Calculated properties

With DFT-r2SCAN, we obtain for W$_2$Ge$_3$ (I4/mmm, tetragonal) a ρ × λ parallel to the c axis of 15.56 10⁻¹⁶ Ω m².